{"formula": "TaGeAs", "sg": "I4mm", "xc": "PET-OMat-S (machine-learned potential)", "elastic constant C44 [GPa]": 103.4, "Poisson's ratio (Hill average)": 0.208, "longitudinal speed of sound in a polycrystal [km/s]": 4.982, "transverse speed of sound in a polycrystal [km/s]": 3.025, "elastic Debye temperature [K]": 389.5}
{"formula": "In2Al3As3P2", "sg": "R3m", "case": "+0.5% biaxial strain in the (0001) plane", "xc": "PBEsol", "remark": "doubtful", "mean electronic relative permittivity": 10.28, "long-wavelength refractive index (mean over directions)": 3.206}
{"formula": "ScBiSe3 (scandium bismuth selenide)", "sg": "P21/m", "xc": "HSE06", "calculated smallest direct gap [eV]": 1.754}
{"formula": "In2Al2N2PAs", "sg": "Pmm2", "xc": "LDA", "remark": "doubtful: it includes the strain energy of another functional's geometry", "energy of mixing from In4N2PAs and Al4N2PAs in the Pmm2 structure [meV/atom]": 6.550}
{"formula": "CdPb3Se3Te", "sg": "R3m", "xc": "GFN1-xTB (tight binding)", "elastic constant C44 [GPa]": 34.08, "Poisson's ratio (Hill average)": 0.349, "longitudinal speed of sound in a polycrystal [km/s]": 3.524, "transverse speed of sound in a polycrystal [km/s]": 1.699, "elastic Debye temperature [K]": 190.3}
{"formula": "BiHg2Ba4AsSb2", "sg": "Pm", "xc": "PET-MAD-S 1.6 (machine-learned potential)", "remark": "without LO-TO splitting", "highest zone-center phonon [cm⁻¹]": 155}
{"formula": "Ru2LaGeSi", "sg": "I4mm", "xc": "PBEsol", "density of states within about 0.2 eV of the Fermi level [states/eV per atom]": 0.449, "shear modulus (Hill average) [GPa]": 71.41, "Young's modulus (Hill average) [GPa]": 182.0, "elastic constant C11 [GPa]": 236.5, "elastic constant C12 [GPa]": 121.2, "elastic constant C13 [GPa]": 82.84}
{"formula": "Cd2Mg3ZnTe6", "sg": "P1", "xc": "PBEsol", "remark": "without LO-TO splitting", "highest zone-center phonon [cm⁻¹]": 259}
{"formula": "Ca2MgTe3 (calcium magnesium telluride)", "sg": "P-3m1", "xc": "r2SCAN", "electron effective mass [electron masses]": 0.39}
{"formula": "sodium gallate (NaGaO2)", "sg": "I-42d", "case": "-1% (100) biaxial strain", "xc": "LDA", "energy relative to the unstrained cell [meV/atom]": 1.236, "mean in-plane stress, positive in tension [GPa]": -1.404}
{"formula": "Pt2CuGe (platinum copper germanide)", "sg": "Cmmm", "xc": "r2SCAN", "formation energy [eV per atom]": -0.20}
{"formula": "Lu2S2BrI", "sg": "Pmm2", "xc": "rVV10", "hole mass (harmonic mean over directions) [m_e]": 0.494, "shear modulus (Hill average) [GPa]": 18.26, "Young's modulus (Hill average) [GPa]": 44.57, "Poisson's ratio (Hill average)": 0.221}
{"formula": "MgCd2HgS4", "sg": "Pm", "xc": "WC", "calculated smallest direct gap [eV]": 0.970}
{"formula": "MoCu3", "sg": "P4/mmm", "case": "on the lattice of TaCu3", "xc": "N12-SX", "calculated band gap [eV]": 0.00}
{"formula": "NbTi3C2N2", "sg": "P4mm", "case": "in the Ti3VC2N2 lattice", "xc": "PBEsol", "electrons' mean free path at 300 K [nm]": 5.211}
{"formula": "Sc2SnP", "sg": "R-3m", "xc": "PBEsol", "volume [Å³ per atom]": 21.0}
{"formula": "Mg3CdSSeTe2", "sg": "Cm", "xc": "r2SCAN", "remark": "doubtful", "hole mass (harmonic mean over directions) [m_e]": 0.534}
{"formula": "intermetallic NbV3Ni8", "sg": "Immm", "case": "+1% (001) biaxial strain", "xc": "r2SCAN", "density of states within about 0.4 eV of the Fermi level [states/eV per atom]": 0.664, "energy relative to the unstrained cell [meV/atom]": 3.319, "mean in-plane stress, positive in tension [GPa]": 4.405}
{"formula": "SbAlO3", "sg": "Pm-3m", "xc": "LDA", "formation energy [eV per atom]": -2.13}
{"formula": "Na2LiRhH6 (sodium lithium rhodium hydride)", "sg": "P-3m1", "case": "-0.8% (0001) biaxial strain", "xc": "PBEsol", "lowest optical phonon at the zone centre (negative if imaginary) [cm⁻¹]": 135.1}
{"formula": "Ca2SSe", "sg": "R-3m", "case": "+1.5% [0001] uniaxial strain", "xc": "r2SCAN", "mean transverse strain [%]": -0.373}
{"formula": "Sr2RuAuSi2 (strontium ruthenium gold silicide)", "sg": "P-4m2", "xc": "PBEsol", "remark": "without LO-TO splitting", "highest zone-center phonon [cm⁻¹]": 325}
{"formula": "Mg2SeTe", "sg": "P4/mmm", "xc": "vdW-DF2", "bulk modulus [GPa]": 44}
{"formula": "BaHfN2", "sg": "I-42d", "xc": "LDA", "mean electronic relative permittivity": 6.463, "long-wavelength refractive index (mean over directions)": 2.542, "birefringence (extraordinary less ordinary index)": -0.112}